Computed values

Within r2SCAN meta-GGA, Tb2CH2 (P-3m1) is found to have a ΔH_f of -0.7 eV atom⁻¹.
Within r2SCAN meta-GGA, GeHfRu (P-62m) is found to have a ΔH_f of -0.8 eV atom⁻¹.